Compound  Symmetry  Case  Method  Remark  Result
Sr2LaTaO6  P21/c  Ca substituting for La, 1 in 4  DFT-PBEsol  -  substitution energy E_sub 2.91 eV
MnCoPtZn  F-43m  Au substituting for Co, 1 in 8  DFT-PBEsol  -  mean density of states in a window of roughly ±0.4 eV centred on EF 0.588 states/eV per atom; spin polarisation near the Fermi level 23.23 %; maximum spin magnetic moment on a single atom 3.248 μB
BaFeSi3  #107  neutral iron-site vacancy, 25-site supercell, all Δμ = 0 relative to the elemental phases  TPSS  doubtful: it includes the strain energy of another functional's geometry  ΔEf -0.37 eV
orthorhombic perovskite lanthanum gallate  -  carbon at the oxygen position (site 1 of 2), 1/24 substitution  DFT-PBEsol  -  substitution energy E_sub 8.36 eV
Nb2Cu  -  thin film exposing the (101) face, roughly 8 Å in thickness, outermost Cu sites occupied by Li  DFT-r2SCAN  -  mean density of states in a window of roughly ±0.2 eV centred on EF 0.904 states/eV per atom
SrAu6Ga2  C2/m  -  DFT-r2SCAN  -  length of lattice vector a 9.977 Å; lattice constant b 6.983 Å; length of lattice vector c 5.376 Å
LaAlWO6  #149  (11-20) facet, film thickness 10.1 Å  HISS+SOC  -  computed direct gap Eg,dir 5.052 eV
L10 CoPt  P4/mmm  Sc substituting for Pt, 1 in 16  DFT-HSE06  doubtful: the cell isn't fully relaxed  mean density of states in a window of roughly ±0.4 eV centred on EF 0.328 states/eV per atom; spin polarisation near the Fermi level -38.42 %; total spin moment ms of the cell 40.66 μB; maximum spin magnetic moment on a single atom 2.450 μB
Mo2C  P-31m  -  r2SCAN+rVV10  -  mean density of states in a window of roughly ±0.4 eV centred on EF 0.614 states/eV per atom
Sc2GaSn3  I41/amd  (101) surface, 8.2 Å film  DFT-HSE06  -  computed energy gap 0.00 eV
SbBO3  #2  two-dimensional crystal, number of layers: 2  rVV10  -  directionally averaged hole effective mass (harmonic mean) 1.048 m_e
HfTa2NbC4  #160  -  WC  -  mean density of states in a window of roughly ±0.4 eV centred on EF 0.305 states/eV per atom
MgMnZn4Se6  #174  -  DFT-r2SCAN  doubtful: the cell and its end members may not have kept one structure  alloy formation enthalpy from the P-62m parent compounds MgMn5Se6 and MgZn5Se6 5.848 meV per atom
clinopyroxene MgGeO3  C2/c  Mo substituting for Mg (site 2 of 2), 25% Mo  DFT-r2SCAN  doubtful: the moment doesn't fit the electron count, so bands are partly filled on this k-mesh  total spin moment ms of the cell 2.928 μB; maximum spin magnetic moment on a single atom 1.932 μB
V6Mo  #148  (11-20) facet, film thickness 5.6 Å  r2SCAN+SOC  -  E_vac − EF 4.20 eV
BiSbSeTe2  Cm  -  r2SCAN+D4  -  average electron effective mass 0.10 m_e